Q: What does HSE06 give for PbZrO$_{4}$ (110) (I4$_{1}$md) (7.4 Å thick layer)?
A: The surface energy σ is 1.05 J/m^2.

Task: estimate the PBEsol+D3(BJ) result for a sheet of As2SSe2 (R-3m) (3 layers).
Answer: computed E$_{g}$ 0.38 eV
In experiments on bulk As2SSe2 (amorphous), the optical gap is 1.62 eV (298 K, glass; edge at 15% transmission, 0.178 cm thick (absorption about 8 cm-1), optical transmission).

Q: What does r2SCAN+D3(BJ) give for the (110) surface of CaPtP (Pmc21) (7.7 Å film)?
A: The valence band maximum below the vacuum level is 3.42 eV.

Q: What does GGA-PBEsol give for ErY$_{5}$O$_{9}$ (P31m) (intermediate pair configuration)?
A: The a-axis lattice constant is 6.296 Å, the c is 11.54 Å and the minimum Er–Er separation is 5.755 Å.

Task: estimate the r2SCAN+D3(BJ) result for Al$_{3}$IrLa (I4mm).
Answer: D(E) averaged from about 0.2 eV below to about 0.2 eV above E$_{F}$ 0.556 states/eV per atom

Q: What does r²SCAN give for a neutral P-on-Mg antisite in MgAgP (F-43m) (24-atom cell) (remark: doubtful)?
A: The total spin moment per cell is 0.356 Bohr magnetons and the maximum local spin moment is 0.101 Bohr magnetons.

Q: What does SevenNet-0 (machine-learned potential) give for a neutral Zr vacancy in Zr2Ti3C5 (R-3m) (40-atom cell, from the pure elements)?
A: The formation enthalpy is 6.83 eV.

Task: estimate the GGA-PBEsol result for ScFrSe$_{2}$ (11-20) (P6$_{3}$/mmc) (10.0 Å thick layer).
Answer: surface energy σ 0.39 J/m^2

Q: What does LDA give for MnWTa$_{2}$ (100) (Pmma) (8.9 Å thick layer)?
A: The D(E) averaged from about 0.2 eV below to about 0.2 eV above E$_{F}$ is 0.882 states/eV per atom.

Q: What does HSE06 give for Al$_{2}$NP (110) (Pmc2$_{1}$) (9.0 Å thick layer)?
A: The surface energy σ is 0.90 J/m^2.

Task: estimate the GGA-PBEsol result for a neutral missing C atom (next to 3 Nb and 3 Ta) in ordered Ta$_{1.25}$Nb$_{0.75}$C (Cm) (36-site supercell).
Answer: D(E) averaged from about 0.4 eV below to about 0.4 eV above E$_{F}$ 0.450 states/eV per atom

Task: estimate the revM06 result for a neutral P self-interstitial in Al$_{7}$P$_{4}$As$_{3}$ (P1) (28-site supercell) (remark: doubtful: a hybrid seldom loses a moment, so this one has probably kept a false state from its start).
Answer: computed largest E$_{g}$ near the Fermi energy 1.370 eV, computed energy gap between occupied and unoccupied states 0.000 eV, total spin moment per cell 0.000 Bohr magnetons and maximum local spin moment 0.000 Bohr magnetons

Q: What does rVV10 give for a 2D sheet of ordered W$_{0.2}$Mo$_{0.8}$Se$_{2}$ (Cm) (2 layers thick) (remark: doubtful)?
A: The valence band maximum below the vacuum level is 5.23 eV.

Q: What does HLE17 give for Ag$_{2}$SrTe$_{2}$ (100) (I4/mmm) (6.3 Å thick layer)?
A: The E$_{vac}$ − E$_{F}$ is 4.38 eV.

Task: estimate the r²SCAN result for CuPt$_{3}$Y$_{2}$Ge$_{4}$ (P-4m2).
Answer: a-axis lattice constant 4.206 Å and c 10.24 Å

Task: estimate the r²SCAN result for Se substituting for S (site 2 of 3) in beta-LaS$_{2}$ (1-in-32 replacement).
Answer: a-axis lattice constant 8.202 Å, lattice constant b 16.46 Å, c 4.164 Å, mean shortest interatomic distance from the doping site 2.263 Å and relative change in volume per atom 0.395 %

Task: estimate the HSE06 result for a neutral interstitial H atom in Cu$_{2}$ScLuO$_{2}$Se$_{2}$ (P4mm) (32-atom cell, μ$_{i}$ = μ$_{i}$(pure element)) (remark: doubtful: it includes the strain energy of another functional's geometry).
Answer: formation enthalpy 2.01 eV

Task: estimate the r²SCAN result for Nb4Ni3PtSi8 (I-42m).
Answer: computed E$_{g}$ 0.00 eV

Q: What does GGA-PBEsol give for In$_{5}$AlMn$_{2}$Ba$_{2}$ (I4/mmm) (remark: not the ground state)?
A: The cell volume per atom is 25.3 Å³/atom.

Q: What does HSE06+D3(BJ) give for Co substituting for Ni in O1-NiO2 (P-3m1) (1 in 9)?
A: The computed largest E$_{g}$ near the Fermi energy is 2.097 eV, the computed energy gap between occupied and unoccupied states is 2.097 eV, the total spin moment per cell is 1 Bohr magnetons and the maximum local spin moment is 1.074 Bohr magnetons.

Task: estimate the GGA-PBEsol result for Al$_{2}$MgSe$_{2}$Te$_{2}$ (C2).
Answer: cell volume per atom 28.4 Å³/atom

Task: estimate the LDA result for Ti$_{5}$Se$_{4}$ (101) (I4/m) (6.5 Å thick layer).
Answer: D(E) averaged from about 0.2 eV below to about 0.2 eV above E$_{F}$ 1.068 states/eV per atom

Task: estimate the LDA result for MgSrBaH$_{6}$ (P3m1).
Answer: orientationally averaged effective hole mass (harmonic average) 0.851 m0, formation energy referenced to the P-3m1 phases of Ba$_{2}$MgH$_{6}$ and Sr$_{2}$MgH$_{6}$ 11.97 meV atom⁻¹ and 50th-percentile optical transition energy 5.425 eV

Task: estimate the SevenNet-0 (machine-learned potential) result for Ga$_{2}$MoTi$_{2}$ (P4/mbm) (remark: doubtful: the cell is unstable against strain in DFT).
Answer: stiffness matrix element C44 60.25 GPa, ν$_{H}$ 0.367, longitudinal wave speed c$_{L}$ in a polycrystal 5.517 km s⁻¹, S-wave velocity of the polycrystalline material 2.531 km s⁻¹ and Debye temperature Θ$_{D}$ from the average sound velocity 336.9 K